Compound & Case & Theory & Remark & (0/-1) charge transition level above the VBM of amorphous In3GaZn2O8 [eV] \\
\hline
near-interface N_O in an a-HfO2/a-In3GaZn2O8 stack & at a depth of 0.5 Å in amorphous HfO2 from interface 1, with 2 Hf, 1 In and 1 Zn nearest neighbors & TASK & one site in one model; a metastable level in HSE06; the same calculation in HSE06 missed its lab check & 0.11 \\
near-interfacial O_i defect in an a-Al2O3/a-In3GaZn2O8 stack & 1.4 Å from interface 2 inside amorphous Al2O3, coordinated by 1 Al + 2 O in the +2 charge state and by 3 Al + 1 In in the -2 state & HISS & one site in one model; a metastable level in HSE06; the same calculation in HSE06 missed its lab check & 2.14 \\